According to HSE06, interstitial B in Al2SbAs (P-4m2) (an ordered alloy) (remark: a lower state may be missing; this method missed its lab check on levels) has a zero-phonon line (ZPL) for electron capture at q = +1 of 0.76 eV.
According to r2SCAN with HSE06 band edges + a polaron self-interaction correction, a Se-for-O substitution (Se<sub>O</sub>) in cubic Dy<sub>2</sub>O<sub>3</sub> (remark: a charge may not be stable) has a zero-phonon line (ZPL) for electron capture at q = +1 of 3.51 eV, a reorganisation energy λ for electron capture by a centre of charge +1 of 1.18 eV, a mean phonon energy E<sub>ph</sub> for capture of an electron by the +1 charge state of 50 meV, a lower bound on the Huang–Rhys factor S for electron capture in charge state +1 of 23.8, a classical barrier for nonradiative electron capture in the +1 charge state of 1.15 eV and an emission FWHM at 300 K for electron capture in charge state +1 of 0.66 eV.
According to r2SCAN with HSE06 band edges, a vanadium-for-Ga substitution in GaAl<sub>3</sub>P<sub>4</sub> (P-43m) (atomically ordered alloy) (remark: this method missed its lab check on levels) has a zero-phonon line (ZPL) for electron capture at q = +1 of 1.98 eV, a reorganisation energy λ for electron capture by a centre of charge +1 of 0.18 eV, a mean phonon energy E<sub>ph</sub> for capture of an electron by the +1 charge state of 46 meV, a lower bound on the Huang–Rhys factor S for electron capture in charge state +1 of 3.8, a classical barrier for nonradiative electron capture in the +1 charge state of 4.61 eV and an emission FWHM at 300 K for electron capture in charge state +1 of 0.25 eV.
According to DD-RSH-CAM, a N interstitial (N<sub>i</sub>) in 2H-MoS<sub>2</sub> (remark: a lower state may be missing; this method missed its lab check on levels) has a zero-phonon line (ZPL) for electron capture at q = 0 of 0.71 eV, a classical barrier for nonradiative electron capture in the 0 charge state of 0.78 eV and an E<sub>em</sub> (radiative e⁻ capture, initial charge 0) of 0.60 eV.